First-principles data

Formula & Symmetry & System & Method & Surface energy [J/m^2] \\
\hline
ZrPd$_{2}$O$_{6}$ & P$\bar{3}$1m, trigonal & (11$\bar{2}$0) surface plane, 5.1 Å thick & GGA-PBEsol & 1.43 \\
SrCa$_{2}$Ir & Cmcm, orthorhombic & (001) surface plane, 9.2 Å thick & GGA-PBEsol & 0.52 \\